{"compound": "carbon (C)", "space_group": "Fd-3m", "system": "substitutional silver atom, charge 0, spin 3/2, about Td symmetry, nucleus: Ag with 12 C at 1.90 to 2.58 Å, part of the defect and with the most spin", "method": "DD-PBE0 on HSE06 geometries", "remark": "transition-metal guests' couplings missed their lab check; the orbital term is left out, and may be large", "axial ¹⁰⁷Ag hyperfine coupling b (A∥ = a + 2b) [MHz]": 0.00}